First-principles data

Task: estimate the r²SCAN result for an O atom (bonded to 2 Ga and 1 Zn; 3.02 Å from the defect) at an O vacancy holding one H (charge +1; as H on metal; the missing O was bonded to 2 Ga and 1 Zn; nearest metals Ga at 1.8 Å, Zn at 2.1 Å, Ga at 2.8 Å, Zn at 2.9 Å and Ga at 3.2 Å) in amorphous Ga-Zn-O with Ga:Zn = 1:1 (remark: not checked against measurements; a learned potential made the glass; without the cell's charged background, about 0.2 eV higher per unit of positive charge; with the core hole its sign may differ).
Answer: initial-state oxygen 1s core-electron binding energy minus its mean value in the film without defects 0.59 eV and change in the atom's initial-state O 1s binding energy on introducing the defect 0.05 eV